DFT results

Within HSE06 on r²SCAN geometries, an O atom (bonded to 4 In at 2.16 to 2.29 Å) in a-In-Zn-O (cation ratio In:Zn = 5:1) (pristine, quenched model 6) (remark: such values missed their lab check; a learned potential made the glass; the sign means little, as η is near 1) is found to have a quadrupole coupling C_Q of ¹⁷O of 3.40 MHz.